Computed values

[HSE06 on r2SCAN geometries] amorphous InGaZnO4 (cooled at 270 K/ps), Zn atom (with a share of the trapped electrons; neighbours O at 1.91, 1.94 and 2.07 Å; nearest metal In at 2.66 Å; 1.99 Å from the defect) at an O vacancy holding one H (charge -1; as H on metal; the missing O was bonded to 1 In and 3 Zn; nearest metals In at 1.6 Å, In at 1.8 Å, Zn at 2.0 Å, Zn at 3.6 Å and In at 3.9 Å) (remark: such values missed their lab check; a learned potential made the glass; metals trap two of the electrons, and in HSE06 such forms are almost never as stable as charge +1; includes a lasting rearrangement of the glass; the sign means little, as η is near 1): C_Q (e²qQ/h) of ⁶⁷Zn = -16.2 MHz, η (EFG) = 0.95